Simulation summary

| compound | case | functional | remark | result |
|---|---|---|---|---|
| thermal atomic layer deposition of Ir on Ir(111) from IrCl3 and Si2H6, with IrCl3 dosed first | doses: 10 Pa for 2 s then 100 Pa for 10 s, with 5 s purges | a mean-field microkinetic model on RPBE//rev-vdW-DF2 (worse than guessing on published processes) | this model missed its lab check; some by-products' volatility is assumed; unlimited, CVD-like growth from an endless supply of gas, with solid Ir3Si4 favoured | net number of Ir atoms deposited per unit area per cycle at 200 °C 0.40 atoms/nm² |
| IrSi deposition on the Si-terminated (011) face of IrSi (indexed with b < a < c) by thermal ALD with successive exposures to (η5-cyclopentadienyl)bis(η2-ethene)iridium(I) and Si3H8 | doses: 10 Pa for 2 s then 100 Pa for 10 s, with 5 s purges | a mean-field microkinetic model on optB88-vdW//rev-vdW-DF2 (worse than guessing on published processes) | this model missed its lab check; growth from the precursor alone may be false; the model has no sink for the precursor's carbon, so any that stays limits growth; self-limited growth, off the film's composition, with solid C favoured | net number of Ir atoms deposited per unit area per cycle at 300 °C 3.3 atoms/nm²; net number of Si atoms deposited per unit area per cycle at 300 °C 5.5 atoms/nm²; net number of Ir atoms deposited per unit area per cycle at 400 °C 5.5 atoms/nm²; net number of Si atoms deposited per unit area per cycle at 400 °C 9.2 atoms/nm² |